First-principles data

| Formula | Symmetry | Case | Method | Nitrogen adsorption energy in the random phase approximation [eV] |
|---|---|---|---|---|
| NaB6 | Pm-3m | (111) surface, sites: 1 | RPA, on RPBE's structures | -1.07 |